At the DD-r²SCAN level, Y on Hf's site in monoclinic HfO2 (space group P21/c) (net spin 2 μB at charge +1 and 1 μB at charge 0) (remark: the same atoms are lower as another defect; such values missed their lab check) shows an effective phonon energy ħΩ in charge state +1, along the +1/0 configuration coordinate of 25 meV, a Franck–Condon energy EFC in final charge state 0, from the ground-state geometry of initial charge state +1 of 1.19 eV, a Huang-Rhys parameter for charge state 0, from the relaxed geometry of charge state +1 of 36 and an effective phonon energy ħΩ in charge state 0, along the +1/0 configuration coordinate of 28 meV. According to LAK + Landauer transport, the fcc rhodium (111) junction with a 2-atomic-plane hcp ruthenium (0001) liner (bottom to top, strain up to 0.4%, close-packed rows parallel, leads aligned) (remark: the same calculation in r2SCAN missed its lab check on sharp joins of pure metals; an idealized interface) has a RA of 0.327 fΩ m², a mean reflection coefficient for electrons of 42.1 % and a Landauer conductance per unit cross-sectional area of 1.287 ×10¹⁵ S/m². According to PBEsol ΔSCF on r²SCAN+rVV10 geometries, a Si atom (in ClSi; bonded to Cl, and to 3 Rh of the surface) of reacted SiCl2 (split into ClSi (on Rh) and Cl (on Rh)) on clean Rh(111) (coverage = 1.01/nm2) (remark: not checked against measurements; other products may be lower) has a Si 2p3/2 BE shift from Si with 2 bonded Cl neighbors in SiCl2 vapor (WF of the adsorbate-free surface added) of -4.20 eV. According to rev-vdW-DF2, CN on the Co/Si-terminated (110) surface of CoSi2 has a shortest C-Si distance (adsorbate C, surface Si) of 1.87 Å, a shortest C-Co distance (adsorbate C, surface Co) of 2.00 Å, a shortest N-Si distance (adsorbate N, surface Si) of 1.89 Å, a shortest N-Co distance (adsorbate N, surface Co) of 2.14 Å and an adsorbate C–N bond length of 1.23 Å. According to DD-r²SCAN, the (V_N–H_i) defect complex in wurtzite gallium nitride (net spin moment: 1 μB for charge +1, 0 μB for charge 0) (remark: one charge is never the lowest (negative U); such values missed their lab check) has a Franck–Condon energy EFC in final charge state +1, from the ground-state geometry of initial charge state 0 of 1.09 eV, a Huang-Rhys parameter for charge state +1, from the relaxed geometry of charge state 0 of 37, an effective phonon energy ħΩ in charge state +1, along the +1/0 configuration coordinate of 26 meV, a Franck–Condon energy EFC in final charge state 0, from the ground-state geometry of initial charge state +1 of 1.12 eV, a Huang-Rhys parameter for charge state 0, from the relaxed geometry of charge state +1 of 34 and an effective phonon energy ħΩ in charge state 0, along the +1/0 configuration coordinate of 30 meV. According to HSE06, H_i in tetragonal lead titanate (space group P4mm) (remark: a lower state may be missing; a charge may not be stable; the host's gap is unsure) has a transition level ε(+1/0) measured from the VBM of 2.77 eV, a transition level ε(+1/0) measured down from the CBM of 0.38 eV, a transition level ε(0/-1) measured from the VBM of 2.97 eV and a transition level ε(0/-1) measured down from the CBM of 0.18 eV. According to HSE06, Sb_N in beta-silicon nitride (charge -3, spin 1/2, on the N site with 3 Si at a mean 1.74 Å, about C1 symmetry, nucleus: N with 3 Si at 1.75 to 1.82 Å, 2.75 Å from the atom with the most spin) (remark: this charge is never the stable one) has a PAW-sphere p spin population of the atom of 0.052 electrons. At the harmonic transition-state theory on r²SCAN+rVV10//rev-vdW-DF2 level, the reaction CHCC* → CH* + C2* on Al/Co-terminated CoAl(110) (remark: the same calculation in rev-vdW-DF2 missed its lab check on barriers; the energy of spin polarization is rev-vdW-DF2's; the barrier may be too low, as DFT didn't follow the whole path; the slab's lower magnetic state isn't used) shows a log10(k1/s⁻¹), forward step, T = 200 °C of 4.9, a log10(k1/s⁻¹), forward step, T = 300 °C of 6.3 and a log10(k1/s⁻¹), forward step, T = 400 °C of 7.2. According to LAK + Boltzmann transport with a constant mean free path, the Lu-Cd compound LuCd2 (space group P6/mmm) (crystal structure from r2SCAN) (remark: not checked against measurements; the lattice has imaginary phonons at 295 K in one or more functionals) has a three-axis average of the transverse orbital MR at a field-mean free path product of 100 T nm of 0.69 %, a three-axis average of the transverse orbital MR at a field-mean free path product of 1000 T nm of 22 %, an orbital Δρ∥/ρ0 averaged over three axes at Bℓ = 100 T·nm of 0.25 % and an orbital Δρ∥/ρ0 averaged over three axes at Bℓ = 1000 T·nm of 8.3 %. At the PBE0-D3(BJ) level, the gas-phase reaction AgCl(CO) → AgCl + CO shows an Ag-C internuclear distance to the outgoing ligand in the undissociated reactant of 1.989 Å, a sum of Wiberg-Mayer bond orders to the leaving ligand of 0.55, a relaxed bond force constant k_relaxed for the bond that dissociates of 164 N/m, an atoms-in-molecules (AIM) charge on the leaving ligand in the reactant of 0.05 e and a vertical electronic dissociation energy (unrelaxed fragments) of 120 kJ/mol. At the r²SCAN+rVV10 level, the reaction O-H* + HfCl4 → O-HfCl3* + HCl at a full inhibitor layer of butyltrihydroxysilane (bound by Si(nBu)(OH)3 + H* → SiC4H11O2* + H2O; 2.8 per nm²) on amorphous SiO2 film surface with an areal OH density of 4.1/nm² (slab cell with a surface area of 1.45 nm²) (remark: one patch of a glass that a learned potential made; the slab has a lower form) shows a Bader charge of the reacting O atom at the transition state of -1.50 e, a Bader charge of the reacting H atom at the transition state of 0.47 e, a Bader charge of the reacting Hf atom at the transition state of 2.55 e and a Bader charge of the reacting Cl atom at the transition state of -0.48 e. According to r2SCAN, an O atom (bonded to 4 In; 2.87 Å from the defect) at an O vacancy holding two H (charge +2; as one H on metal and a hydroxyl; the missing O was bonded to 3 In and 1 Ga; nearest metals Ga at 1.8 Å, In at 2.3 Å, In at 2.3 Å, In at 2.3 Å and In at 3.5 Å) in amorphous In-Ga-Zn oxide (In:Ga:Zn = 5:1:3) (remark: such values missed their lab check; a learned potential made the glass) has a ¹⁷O quadrupole coupling C_Q (eQV_zz/h) of 2.24 MHz and a quadrupole asymmetry parameter η of 0.88. According to harmonic transition-state theory on rev-vdW-DF2, the reaction Nb(N(CH3)2)5* → Nb(N(CH3)2)4* + N(CH3)2* on Si-terminated NbSi2(10-12) (remark: this method missed its lab check on barriers; an earlier saddle may be higher) has a log10(k1/s⁻¹), forward step, T = 200 °C of 6.9, a log10(k1/s⁻¹), forward step, T = 300 °C of 7.5, a log10(k1/s⁻¹), forward step, T = 400 °C of 7.9, a 300 °C reverse rate constant per site at unit coverages, log10(k/s⁻¹) of -9.1 and a log10 of the probability of reaction per surface impingement from the gas at 300 °C of -2.9. According to ωB97X-D3(BJ), gaseous Re(OH)⁺ (sextet, cation of: hydroxorhenium) has a d(Re–O) of 1.835 Å. According to r²SCAN on HSE06 geometries, interstitial Sc in diamond cubic Si (space group Fd-3m) (charge 0, spin 3/2, about Td symmetry, nucleus: Si with 4 Si at 2.34 to 2.35 Å, 4.54 Å from the atom with the most spin, mean of 12 alike) (remark: the ground state is unsure; sensitive to the k-mesh; the isotropic part lacks core polarization) has an A_iso(²⁹Si) of -7.49 MHz and a b(²⁹Si) (A∥ = a + 2b) of -0.05 MHz. According to LAK, the palladium cadmium selenide Pd5CdSe (space group P4/mmm) (crystal structure from r2SCAN) has an areal ballistic conductance for transport normal to the (001) plane of 0.284 ×10¹⁵ S/m², an areal ballistic conductance for transport normal to the (100) plane of 0.310 ×10¹⁵ S/m², an areal ballistic conductance for transport normal to the (110) plane of 0.314 ×10¹⁵ S/m², an areal ballistic conductance for transport normal to the (101) plane of 0.328 ×10¹⁵ S/m² and an areal ballistic conductance for transport normal to the (111) plane of 0.319 ×10¹⁵ S/m².